Computed values

[r2SCAN+rVV10] tetragonal K2TeBr2Cl4 (101) [No. 87]: surface energy = 0.1 J m⁻²